DFT results

aluminium arsenide ((110) in-plane biaxial strain of -0.8%) was studied in PBEsol, where its density equals 3.746 g/cm³, its mean distance to the nearest neighbour equals 2.444 Å, its shortest distance from Al to its first shell of neighbours equals 2.444 Å, its longest distance from Al to its first shell of neighbours equals 2.452 Å and its strain normal to the (110) plane equals 0.521 %. In experiments on unstrained AlAs (F-43m), the density is 3.73 g/cm³ (300 K).